Calculated properties

Task: estimate the r²SCAN+rVV10 with HSE06 band edges result for a hexagonal NdGa2(0001)/cubic ceria(111) stack (remark: this method failed a lab check: a barrier's change between two metals on one substrate; 4f levels left out).
Answer: electron barrier 0.72 eV and hole barrier 2.76 eV

Q: What does r²SCAN+rVV10 give for a hexagonal PtSn(10-11)/zircon-type zirconium silicate (100) junction (remark: this method failed a lab check: work of separation)?
A: The work of separation is 0.76 J/m².